First-principles data

| Formula | Space group | System | Functional | Remark | Result |
|---|---|---|---|---|---|
| CoRu5Sn6 | C2/m | - | DFT (r2SCAN) | - | density of states within about 0.4 eV of the Fermi level 0.634 states/eV per atom; spin polarisation near the Fermi level -33.34 %; largest spin moment on one atom 1.912 μB |
| C2Cl4N3P | Cmcm | (001) plane strained biaxially by +1% | HSE06+D3 | - | calculated smallest direct gap 5.005 eV; hole mass (harmonic mean over directions) 1.994 m_e |
| Ba2TiSnO6 | P4/mmm | - | PET-MAD-S 1.6+D3(BJ) (machine-learned potential) | - | volume 13 Å³ per atom |
| Y3Ni2Hg3 | P-62m | - | DFT (PBEsol) | - | formation energy -0.5 eV per atom |
| Cu2ZnGeSe4 | Ama2 | - | PET-MAD-S 1.6 (machine-learned potential) | - | shear modulus (Hill average) 27.20 GPa; Young's modulus (Hill average) 71.27 GPa; highest zone-centre vibration of the computed cell 259.1 cm⁻¹; energy relative to the I-42m order 1.941 meV/atom; Poisson's ratio (Hill average) 0.310; longitudinal speed of sound in a polycrystal 4.231 km/s |
| Zr2PtNiSi4 | Pm | (100) plane strained biaxially by +1.5% | DFT (r2SCAN) | - | volume 16 Å³ per atom |
| CuFeBi | P4/nmm | -0.8% uniaxial strain along [001] | HISS | - | calculated band gap 0.0 eV |
| GaAl4N5 | Imm2 | - | DFT-LDA | doubtful | hole mass (harmonic mean over directions) 0.893 m_e |
| CuAgAl2S2Te2 | P1 | ordered, space group P1, 67% unlike pairs | MACE-MPA-0 (machine-learned potential) | - | volume 25 Å³ per atom |
| Mg3Pt3Zn2 | Immm | (001) plane strained biaxially by +0.5% | TASK | - | density of states within about 0.2 eV of the Fermi level 0.223 states/eV per atom |
| HfMn3Ga8 | P3m1 | at 1.5 GPa | DFT (r2SCAN) | - | reflectance at 589 nm 65.38 %; refractive index at 589 nm 3.589; extinction coefficient at 589 nm 4.517; refractive index at 193 nm 0.882; extinction coefficient at 193 nm 2.699 |
| NdIrP | I4_1md | - | MS-B86bl | doubtful: it includes the strain energy of another functional's geometry | formation energy -1.2 eV per atom |
| AgFeSnSe4 | Imma | - | PBEsol+DMFT | - | largest lasting moment of a d shell in the paramagnet 0.967 μB; largest instantaneous moment of a d shell 1.778 μB; mass enhancement of the quasiparticles 1.915 |
| CH7N7O4 | Pc | (001) plane strained biaxially by +0.75% | r2SCAN+D3(BJ) | doubtful | mean electron effective mass 6.96 electron masses |
| CrPSe4 | C2/m | - | hybrid DFT (HSE06) | - | largest spin moment on one atom 2.996 μB |
| HfNb3Mo3Al | R3 | - | MACE-MPA-0 (machine-learned potential) | - | elastic constant C44 82.97 GPa; Poisson's ratio (Hill average) 0.345; longitudinal speed of sound in a polycrystal 5.241 km/s; transverse speed of sound in a polycrystal 2.551 km/s; elastic Debye temperature 330.3 K |
| SrCaS2O8 | R-3 | -1.6% uniaxial deformation along [0001] | HSE12 | - | calculated smallest direct gap 8.660 eV |
| TiCu2Zn | P4/mmm | - | DFT (r2SCAN) | without LO-TO splitting | highest zone-center phonon frequency 254 cm⁻¹ |
| Ni5Au | P4/mmm | - | DFT (r2SCAN) | - | density 11.50 g/cm³; mean distance to the nearest neighbour 2.461 Å; lattice constant a 2.611 Å; lattice constant c 10.38 Å; mean distance from the Ni site to its 12 nearest neighbours 2.535 Å |
| ordered NbS1.5Te0.5 | - | ultrathin sheet, uniaxial Δa/a_0 = +0.8%, with a the shortest lattice vector | DFT-LDA | - | calculated band gap 0.0 eV |
| alpha-N | Pa-3 | - | DFT-LDA | - | mean electron effective mass 1.26 electron masses |
| Sn2NiF6 | P-3 | antiferromagnetic order between adjacent (10-11) planes | B3LYP | - | calculated band gap 4.8 eV |
| Ti5Se4 | I4/m | under 5 GPa pressure | LDA+SOC | - | density of states within about 0.2 eV of the Fermi level 0.705 states/eV per atom |
| SiO2 | P212121 | +2% biaxial strain in the (010) plane | BKS (force field) | - | energy relative to the unstrained cell 1.648 meV/atom; mean in-plane stress, positive in tension 0.950 GPa |